Simulation summary

r2SCAN+rVV10 shifted to the HSE06 gap run on In(O2)F4 (C2/m) finished: long-wavelength refractive index = 1.93, optical permittivity ε_opt = 3.74, refractive index n (λ = 589 nm) = 2.21, optical birefringence (λ → ∞) = 0.728, optical anisotropy Δn (589 nm) = 1.167, photon energy at which the direct absorption coefficient reaches 1 μm⁻¹ = 2.50 eV
DFT-r2SCAN run on In3Eu8 (No. 2) finished: elastic constant C45 = 0.0 GPa, elastic constant C46 = 5.2 GPa, elastic constant C56 = 0.6 GPa